am-InGaZnO4, O atom (bonded to 4 In; 2.79 Å from the defect) at interstitial H (charge -1; as H on metal; nearest metals Zn at 1.8 Å, In at 1.8 Å, In at 2.6 Å, In at 3.2 Å and Ga at 3.3 Å)
functional: LAK on r²SCAN geometries
remark: such values missed their lab check; a learned potential made the glass; usually not the lowest form at this charge; includes a lasting rearrangement of the glass
C_Q(¹⁷O): 2.79 MHz